As measured, ZnTe (F-43m) has a zone-centre TO phonon of 22.3 meV (300 K).
Q: What does PBEsol give for ZnTe?
A: The zone-center TO phonon frequency is 181 cm-1.

In experiments on GaP (F-43m), the zone-centre TO phonon is 366 cm⁻¹ (zincblende, 298 K).
Task: estimate the SCAN result for GaP.
Answer: zone-center TO phonon frequency 360 cm-1

Task: estimate the r2SCAN+D3 result for zircon-type HoPO₄ (remark: the highest polar mode's).
Answer: zone-center TO phonon frequency 1068 cm-1

Task: estimate the r2SCAN+D4 result for ZnMn₂O₄ (#141) (remark: the highest polar mode's).
Answer: zone-center TO phonon frequency 609 cm-1

Task: estimate the r2SCANh result for β-MnS (#216).
Answer: zone-center TO phonon frequency 283 cm-1

Experimentally, AgBr (Fm-3m) has a zone-centre TO phonon of 79.6 cm⁻¹ (rock-salt).
Task: estimate the B3LYP result for rock-salt AgBr.
Answer: zone-center TO phonon frequency 52.9 cm-1

Q: What does PBE give for Ca(OH)₂ (#164) (remark: the highest polar mode's)?
A: The zone-center TO phonon frequency is 3703 cm-1.

Experiment gives GaSb (F-43m) a zone-centre TO phonon of 225 cm⁻¹ (infrared absorption maximum).
Task: estimate the RPBE result for GaSb.
Answer: zone-center TO phonon frequency 203 cm-1